formula & space group & system & theory & remark & result \\
\hline
Ti2Ni2Al & P4/mbm & Co substituting for Ni, 1 in 12 & r2SCAN+rVV10 & doubtful: it includes the strain energy of another functional's geometry & substitution energy 0.36 eV \\
Ag3CdPt & Cm, No. 8 & - & SOGGA & doubtful: it includes the strain energy of another functional's geometry & formation energy -0.06 eV per atom \\
Ga2Mn2YC & P4/mmm, No. 123 & point defect V_Mn^{0}, 24-atom cell, μi = μi(pure element) & r2SCAN+rVV10 & - & formation energy 2.84 eV \\
W3NbS3Se5 & P3m1, No. 156 & point defect Nb_W^{0} (site 3 of 3), 36-atom cell, μi = μi(pure element) & MS-PBEl & doubtful: it includes the strain energy of another functional's geometry & formation energy -0.88 eV \\
YRh2Bi2 & Pmmn & - & PET-MAD-S 1.6 (machine-learned potential) & - & bulk modulus 92 GPa \\
RuPtP & F-43m & (110) surface, 11.8 Å film & PET-MAD-S 1.6 (machine-learned potential) & - & surface energy 1.87 J/m² \\
ordered Fe2Se1.5S1.5 & R32, No. 155 & - & DFT (PBEsol) & doubtful: the cell and its end members may not have kept one structure & energy of mixing from Fe2Se3 and Fe2S3 in the R-3c structure 16.13 meV/atom \\
FeMn5 & Cmmm, No. 65 & - & MACE-MPA-0 (machine-learned potential) & - & formation energy 0.00 eV per atom \\